r2SCAN on HSE06 geometries gives a substitutional P impurity at the N site next to a substitutional Mn impurity at the Ga site in wurtzite GaN (P6₃mc, no. 186) (charge 0, spin 2, about C3v symmetry, nucleus: Ga with 4 N at 1.94 to 2.01 Å, 4.65 Å from the atom with the most spin) a ⁶⁹Ga quadrupole coupling constant of 12.2 MHz and a N↑ − N↓ in the atom's Voronoi cell of 0.001 electrons. PBEsol on HSE06 geometries gives a substitutional Cl impurity at the O site next to a substitutional Be impurity at the Ga site in monoclinic Ga₂O₃ (charge +1, spin 1/2, on the Ga site with 4 O at a mean 1.84 Å and the O site with 3 Ga at a mean 1.91 Å, about C1 symmetry, nucleus: Ga with 4 O at 1.82 to 1.94 Å, 1.94 Å from the atom with the most spin) (remark: the sign means little, as η is near 1) a ⁶⁹Ga quadrupole coupling constant of 25.5 MHz.